Computed values

- Rh₄Zn₃Ge in I4/mmm: DFT (r2SCAN) enthalpy of formation -0.55 eV per atom
- YbAmO₄ in R3̄m: DFT (r2SCAN) enthalpy of formation -3.02 eV per atom
- Ra₂NiPaO₆ in Fm3̄m: r2SCAN+U enthalpy of formation -2.88 eV per atom
- Li3FeF6 in Pna21: r2SCAN+U enthalpy of formation -2.97 eV per atom
- Li₂CaNiH₈ in P3̄m1: DFT (r2SCAN) enthalpy of formation -0.34 eV per atom
- Ba₄YZn₅ in P4/mmm: DFT (r2SCAN) enthalpy of formation -0.18 eV per atom
- CaCuP2O7 in P-1: r2SCAN+U enthalpy of formation -2.51 eV per atom
- Hf₂Fe₉Al₈ in R3̄m: DFT (r2SCAN) enthalpy of formation -0.33 eV per atom